Simulation summary

* RhLa2SrO6 (space group P2_1/c, no. 14): r2SCAN meta-GGA unsigned quadrupole coupling constant (QCC) of La 75.0 MHz, maximum lanthanum nuclear quadrupole resonance (NQR) frequency 15.3 MHz, rhodium electric field gradient (V_zz) -17.5 ×10²¹ V/m², Rh-site field-gradient asymmetry parameter 0.26
* PbFCl-type PrOCl (space group P4/nmm): r2SCAN meta-GGA unsigned quadrupole coupling constant (QCC) of Cl 0.695 MHz, maximum chlorine nuclear quadrupole resonance (NQR) frequency 0.348 MHz